First-principles data

Compound & System & Method & Remark & Lower bound on the orders of magnitude by which uptake is faster on Ru(0001) than on Si$_{2}$N$_{2}$O at 150 °C & Lower bound on the orders of magnitude by which uptake is faster on Ru(0001) than on Si$_{2}$N$_{2}$O at 250 °C & Lower bound on the orders of magnitude by which uptake is faster on Ru(0001) than on Si$_{2}$N$_{2}$O at 350 °C & Upper limit of log10 of the uptake rate on Ru(0001) over that on Si$_{2}$N$_{2}$O at 150 °C & Upper limit of log10 of the uptake rate on Ru(0001) over that on Si$_{2}$N$_{2}$O at 250 °C & Upper limit of log10 of the uptake rate on Ru(0001) over that on Si$_{2}$N$_{2}$O at 350 °C \\
\hline
bare Ru(0001) versus amorphous Si2N2O with 1.7 NH2, 3.4 OH and 3.4 NH per nm² & initial uptake of tricarbonyl(trimethylenemethane)ruthenium after the inhibitor aniline (100 Pa; a layer with a one-molecule gap in each cell wherever it stays), precursor at 10 Pa & transition-state theory on optB88-vdW//r²SCAN+rVV10 (no better than guessing on published processes) & r2SCAN+rVV10 missed its lab check on sticking probabilities; first steps on ideal surfaces, not a film's selectivity; one patch of a glass that a learned potential made; the limits are for a further step that takes 1 s or no time; the slab has a lower form; this approach missed its lab check on selectivity; uptake on Ru(0001) may be too high & 6.9 & 6.5 & 6.2 & 10.9 & 11.8 & 10.5 \\